DFT results

- Sn3Pb5O12 (space group P1, triclinic): DFT-r2SCAN volume 14.9 Å³/atom